First-principles data

Crystal	Space group	Theory	Remark	net magnetic moment μ [μB/atom]
BaSiTeO<sub>6</sub>	P312	r²SCAN+rVV10	-	0.00
Pt<sub>3</sub>CuAg<sub>2</sub>	R-3m	DFT (r2SCAN)	-	0.00
EuZr<sub>6</sub>WO<sub>16</sub>	P1	PBE0	the magnetic order is undecided	0.29
La<sub>2</sub>BiTaO<sub>7</sub>	C222<sub>1</sub>	DFT (PBEsol)	-	0.00